DFT results

* reactant complex for gas-phase oxidative addition of NH<sub>3</sub> to IrH(PF<sub>3</sub>)<sub>3</sub> to give IrH<sub>2</sub>(NH<sub>2</sub>)(PF<sub>3</sub>)<sub>3</sub>, singlet: ωB97X-D3(BJ) N-H distance (bond that the reaction breaks) 1.02 Å, N-H Mayer bond order (bond that the reaction breaks) 0.96, Ir-N distance (bond that the reaction forms) 2.22 Å, Ir-N Mayer bond order (bond that the reaction forms) 0.37, Ir-H distance (bond that the reaction forms) 2.76 Å, Ir-H Mayer bond order (bond that the reaction forms) 0.00